Calculated properties

Task: estimate the optB88-vdW//r2SCAN+rVV10 result for the reaction Ru(PhEt)* + H2 → Ru(PhEt)(H2) (which leaves the surface, with the co-reactant's H-H bond parted) on amorphous Si3N4 with 4.3 NH2 and 4.3 NH per nm², carrying the product of Ru(PhEt)(Et-chd) → Ru(PhEt)* + Et-chd (1.16 nm² cell) (remark: not checked against measurements; a higher saddle may lie on the way; a lower path may exist; a spin crossing wasn't calculated; includes a rearrangement of the surface; its edge-sharing tetrahedra may be unusually reactive; its electronic state is in doubt; one patch of a glass that a learned potential made; the precursor's own reaction is doubtful; the reference surface relaxed to a lower form; the slab has a lower form; the surface rearranged as it relaxed).
Answer: activation barrier (from the adsorbed state) 0.37 eV

Q: What does HSE06-D3(BJ)//r2SCAN+rVV10 give for the reaction MoO2(acac)* + H2 → (MoO2(acac)·H2)* (with its H-H bond parted) on a-TiO₂/O-MoO₂(acac)* with 4.1 OH nm⁻², formed via O-H* + MoO₂(acac)2 → O-MoO₂(acac)* + Hacac (1.46 nm² surface unit cell) (remark: not checked against measurements; one patch of a glass that a learned potential made; the precursor's own reaction is doubtful)?
A: The activation barrier (from the adsorbed state) is 2.17 eV and the transition-state energy (relative to the separated reactants) is 2.03 eV.

Q: What does r2SCAN+rVV10 give for the reaction Ru(PhEt)(Et-chd) → Ru(PhEt)* + Et-chd* (Ru(PhEt)(Et-chd) = (1-ethyl-1,4-cyclohexadiene)(ethylbenzene)ruthenium) at a full inhibitor layer of (dimethylamino)trimethylsilane (bound by SiMe3(NMe2) → SiC5H14N* + ½ H2; 1.9 per nm²) on clean Ru(0001) (1.57 nm² surface unit cell) (remark: not checked against measurements; from a constrained structure, not a true saddle; the inhibitors move aside, over an unknown barrier)?
A: The activation barrier (from the adsorbed state) is 2.81 eV.

Task: estimate the HSE06-D3(BJ)//r2SCAN+rVV10 result for the reaction O-H* + Ru(PhEt)(Et-chd) → O-Ru(Et-chd)(PhEt·H)* (Ru(PhEt)(Et-chd) = (1-ethyl-1,4-cyclohexadiene)(ethylbenzene)ruthenium) on amorphous Si₂N₂O (1.7 NH₂/nm², 3.4 OH/nm², 3.4 NH/nm²) (1.18 nm² surface unit cell) (remark: r2SCAN+rVV10 missed its lab check on barriers; a higher saddle may lie on the way; a lower path may exist; an unconfirmed saddle; crowded by its periodic images; its edge-sharing tetrahedra may be unusually reactive; one patch of a glass that a learned potential made; the slab has a lower form).
Answer: activation barrier (from the adsorbed state) 1.78 eV and transition-state energy (relative to the separated reactants) 0.70 eV

Q: What does r2SCAN+rVV10 give for the reaction Si-H* + Hf(MeCp)2Me(OMe) → Si-Me* + HfH(MeCp)2(OMe) (Hf(MeCp)2Me(OMe) = methoxo(methyl)bis(methylcyclopentadienyl)hafnium) on 4H-SiC(0001), with one H on each top Si atom (0.98 nm² cell) (remark: this method missed its lab check on barriers; a lower path may exist; on the hexagonally stacked one of this polytype's two terraces)?
A: The activation barrier (from the adsorbed state) is 2.54 eV and the transition-state energy (relative to the separated reactants) is 1.94 eV.

Q: What does HSE06-D3(BJ)//r2SCAN+rVV10 give for the reaction Ru(C6H6)(chd·H)* + H2 → RuH(C6H6)* + chd·H2 on a-HfO₂ at 6.7 OH nm⁻² with surface-bound O-Ru(C₆H₆)(chd·H)* from the Ru(C₆H₆)(chd) + O-H* step that moves H onto chd (1.19 nm² surface unit cell) (remark: not checked against measurements; a lower path may exist; one patch of a glass that a learned potential made; other bonds change too)?
A: The activation barrier (from the adsorbed state) is 0.65 eV and the transition-state energy (relative to the separated reactants) is 0.50 eV.

Q: What does rev-vdW-DF2//r2SCAN+rVV10 give for the reaction C4H9S* → C4H8 + SH* at a full inhibitor layer of butanethiol (bound by BuSH → C4H9S* + H*; 2.5 per nm²) on bare TiC(100) (1.21 nm² cell) (remark: r2SCAN+rVV10 missed its lab check on layers' densities and losses)?
A: The activation barrier is 1.36 eV.

Q: What does rev-vdW-DF2//r2SCAN+rVV10 give for the reaction C5H13O2Si* + H2O → C5H14O3Si + H* at a full inhibitor layer of trimethoxy(propyl)silane (bound by Si(nPr)(OMe)3 + H* → SiC5H13O2* + CH4O; 1.8 per nm²) on TiN(111), with a full layer of O in the places of the next N, and H on one O in three (1.62 nm² cell) (remark: r2SCAN+rVV10 missed its lab check on layers' densities and losses; other bonds change too)?
A: The activation barrier (from the adsorbed state) is 2.51 eV, the transition-state energy (relative to the separated reactants) is 1.86 eV, the reaction energy (from the separated reactants to the adsorbed products) is -0.11 eV, the reaction energy (from the separated reactants to the separated products) is 1.16 eV and the desorption energy of the gaseous product is 1.27 eV.

Task: estimate the optB88-vdW//r2SCAN+rVV10 result for the reaction Ru(PhEt)* + H2 → Ru(H2)* + PhEt on amorphous WO3 with 4.1 OH per nm² (a model of tungsten's native oxide), carrying the product of Ru(PhEt)(Et-chd) → Ru(PhEt)* + Et-chd (1.46 nm² surface unit cell) (remark: not checked against measurements; a lower path may exist; a spin crossing wasn't calculated; its electronic state is in doubt; one patch of a glass that a learned potential made; the precursor's own reaction is doubtful; the products lie above the transition state; the saddle covers only an earlier part of the step).
Answer: activation barrier (from the adsorbed state) 0.50 eV and transition-state energy (relative to the separated reactants) 0.36 eV

Task: estimate the optB88-vdW//r2SCAN+rVV10 result for the reaction Mo(CO)6 → Mo(CO)5* + CO* on W(110), with half a layer of O in threefold hollows (2×1) (1.13 nm² cell) (remark: r2SCAN+rVV10 missed its lab check on barriers; a bond of the adsorbed molecule is much longer than in the gas).
Answer: activation barrier (from the adsorbed state) 0.30 eV

Task: estimate the r2SCAN+rVV10 result for the reaction HfCp2Cl2 → C10H9Cl2Hf* + H* (by C-H scission, with the H going to the surface's N; HfCp2Cl2 = dichlorobis(cyclopentadienyl)hafnium) on bare cubic TaN(100), distorted (1.54 nm² surface unit cell) (remark: this method missed its lab check on barriers; a structure isn't fully relaxed; its electronic state is in doubt; the ideal slab's distortion is peculiar to this cell).
Answer: activation barrier (from the adsorbed state) 0.71 eV

Task: estimate the ωB97M-V//r2SCAN+rVV10 result for the reaction O-H* + Ru(dmpd)2 → O-Ru(dmpd)* + Hdmpd (Ru(dmpd)2 = bis(2,4-dimethylpentadienyl)ruthenium) on a-Al₂O₃ with a surface OH coverage of 7.2 per nm² (2.22 nm² surface unit cell) (remark: r2SCAN+rVV10 missed its lab check on barriers; a lower path may exist; one patch of a glass that a learned potential made; the saddle may be that of another motion; the slab has a lower form).
Answer: activation barrier (from the adsorbed state) 1.31 eV and transition-state energy (relative to the separated reactants) 0.08 eV

Q: What does rev-vdW-DF2//r2SCAN+rVV10 give for the reaction HfCp(OMe)3 → Hf(C5H5)(OMe)2* + OMe* (HfCp(OMe)3 = (cyclopentadienyl)trimethoxohafnium) on pristine C54-TiSi₂(001) (1.57 nm² surface unit cell) (remark: r2SCAN+rVV10 missed its lab check on barriers; other bonds change too; the slab has a lower form)?
A: The activation barrier (from the adsorbed state) is 0.43 eV and the transition-state energy (relative to the separated reactants) is -2.84 eV.

Q: What does ωB97M-V//r2SCAN+rVV10 give for the reaction Mo(cht)(CO)2* + H2 → MoH(CO)2(cht·H)* (and then MoC9H10O2 leaves to the gas) on AlN(0001), with NH2 on three in four of the top Al atoms and NH3 on the rest, carrying the product of Mo(cht)(CO)3 → Mo(cht)(CO)2* + CO (1.00 nm² surface unit cell) (remark: not checked against measurements; the polar slab has an unscreened field)?
A: The activation barrier (from the adsorbed state) is 1.80 eV, the transition-state energy (relative to the separated reactants) is 1.70 eV, the reaction energy (from the separated reactants to the adsorbed products) is 0.09 eV, the reaction energy (from the separated reactants to the separated products) is 0.80 eV and the desorption energy of the gaseous product is 0.71 eV.

Task: estimate the rev-vdW-DF2//r2SCAN+rVV10 result for the reaction Mo(NtBu)2(NMe2)* + H2 → MoH(NtBu)2* + HNMe2 on amorphous MoO3 with 4.1 OH per nm² (a model of molybdenum's native oxide), carrying the product of O-H* + Mo(NtBu)2(NMe2)2 → O-Mo(NtBu)2(NMe2)* + HNMe2 (1.46 nm² surface unit cell) (remark: not checked against measurements; from a constrained structure, not a true saddle; one patch of a glass that a learned potential made).
Answer: activation barrier (from the adsorbed state) 1.09 eV and transition-state energy (relative to the separated reactants) 0.99 eV

Task: estimate the rev-vdW-DF2//r2SCAN+rVV10 result for the reaction Si-H* + Mo(NtBu)2(NMe2)2 → Si-(Mo(NtBu)2(NMe2)2·H)* (Mo(NtBu)2(NMe2)2 = bis(tert-butylimido)bis(dimethylamido)molybdenum) on Si(100)-(2×1), with one H on each dimer atom (2.36 nm² cell) (remark: r2SCAN+rVV10 missed its lab check on barriers).
Answer: activation barrier (from the adsorbed state) 1.10 eV and transition-state energy (relative to the separated reactants) 0.47 eV

Q: What does rev-vdW-DF2//r2SCAN+rVV10 give for the reaction Cl* + PH2(tBu) → PH(tBu)* + HCl (PH2(tBu) = (tert-butyl)phosphine) on Si₀.₅Ge₀.₅(100)-2×1 surface with one chlorine atom bonded to each end of every dimer (1.22 nm² surface unit cell) (remark: r2SCAN+rVV10 missed its lab check on barriers; a lower, reacted state exists; one random arrangement of the alloy)?
A: The activation barrier (from the adsorbed state) is 0.74 eV.

Task: estimate the RPBE//r2SCAN+rVV10 result for the reaction SiC5H14N* → SiC4H12N* + CH* + H* at a full inhibitor layer of (dimethylamino)trimethylsilane (bound by SiMe3(NMe2) → SiC5H14N* + ½ H2; 1.9 per nm²) on bare Ir(111) (1.59 nm² cell) (remark: r2SCAN+rVV10 missed its lab check on layers' densities and losses).
Answer: activation barrier 0.58 eV

Q: What does r2SCAN+rVV10 give for the reaction MoO2Br* + H2 → (MoO2Br·H2)* (with its H-H bond parted) on hydroxylated monoclinic ZrO2(-111), with 4.5 bridging OH per nm², carrying the product of O-H* + MoO2Br2 → O-MoO2Br* + HBr (1.33 nm² cell) (remark: not checked against measurements)?
A: The activation barrier (from the adsorbed state) is 1.72 eV and the transition-state energy (relative to the separated reactants) is 1.53 eV.

Task: estimate the rev-vdW-DF2//r2SCAN+rVV10 result for the reaction MoCl5 → MoCl5* (between the inhibitors) at a full inhibitor layer of ethanol (bound by EtOH → C2H5O* + ½ H2; 5.4 per nm²) on clean Co(0001) (1.47 nm² surface unit cell) (remark: not checked against measurements; the adsorbed precursor is ionized, so this holds only at about one per cell; the inhibitors move aside, over an unknown barrier; the top may be a constrained point on the way into the layer).
Answer: activation barrier (from the adsorbed state) 0.54 eV

Task: estimate the rev-vdW-DF2//r2SCAN+rVV10 result for the reaction Co(CO)2* + H2 → CoH(CO)2* + H* (with that H on an atom that held the fragment) on amorphous SiO₂ with adsorbed O-Co(CO)₂* (OH density 4.1 per nm²) from the reaction of CpCo(CO)2 with O-H* that releases cyclopentadiene (1.45 nm² surface unit cell) (remark: not checked against measurements; a higher saddle may lie on the way; a lower path may exist; one patch of a glass that a learned potential made; other bonds change too; the precursor's own reaction is doubtful; the slab has a lower form).
Answer: activation barrier (from the adsorbed state) 0.76 eV and transition-state energy (relative to the separated reactants) 0.73 eV

Task: estimate the RPBE//r2SCAN+rVV10 result for the reaction RuCp2 → Ru(C5H5)* + C5H5* (RuCp2 = bis(cyclopentadienyl)ruthenium) on disordered RuO2 layer on Ru(0001), with 3.8 OH per nm² (a model of ruthenium's native oxide) (1.57 nm² cell) (remark: r2SCAN+rVV10 missed its lab check on barriers; a lower path may exist; a structure isn't fully relaxed; its electronic state is in doubt; one patch of a glass that a learned potential made; the saddle may be that of another motion).
Answer: activation barrier (from the adsorbed state) 1.84 eV and transition-state energy (relative to the separated reactants) 2.25 eV

Task: estimate the rev-vdW-DF2//r2SCAN+rVV10 result for the reaction MoH(C5H5)2* + H2 → MoH2(C5H5)* + CpH on Cu2O(100) with 5.6 bridging OH per nm² (a model of copper's native oxide), carrying the product of MoCp2H2 → MoH(C5H5)2* + H* (1.43 nm² cell) (remark: not checked against measurements).
Answer: activation barrier (from the adsorbed state) 1.99 eV, transition-state energy (relative to the separated reactants) 1.90 eV, reaction energy (from the separated reactants to the adsorbed products) 0.51 eV, reaction energy (from the separated reactants to the separated products) 1.56 eV and desorption energy of the gaseous product 1.05 eV

Q: What does RPBE//r2SCAN+rVV10 give for the reaction MoCl5 → MoCl4* + Cl* on clean Cu(100) (1.01 nm² surface unit cell) (remark: r2SCAN+rVV10 missed its lab check on barriers; the saddle may be that of another motion)?
A: The activation barrier (from the adsorbed state) is 0.22 eV and the transition-state energy (relative to the separated reactants) is -1.30 eV.

Task: estimate the optB88-vdW//r2SCAN+rVV10 result for the reaction AlCl3 → AlCl* + Cl* + Cl* (in which further bonds part too) on clean Mo(110) (1.12 nm² surface unit cell) (remark: r2SCAN+rVV10 missed its lab check on barriers; the saddle may be that of another motion).
Answer: activation barrier (from the adsorbed state) 0.21 eV and transition-state energy (relative to the separated reactants) -2.41 eV

Task: estimate the optB88-vdW//r2SCAN+rVV10 result for the reaction HfCp2Me2 → Hf(C5H5)2Me* + Me* (HfCp2Me2 = bis(cyclopentadienyl)dimethylhafnium) on native oxide of Co metal (wurtzite CoO(0001) model, 5.7 bridging OH groups per nm²) (1.40 nm² surface unit cell) (remark: r2SCAN+rVV10 missed its lab check on barriers; a lower path may exist; this method nearly closes the oxide's gap).
Answer: activation barrier (from the adsorbed state) 0.29 eV and transition-state energy (relative to the separated reactants) -0.58 eV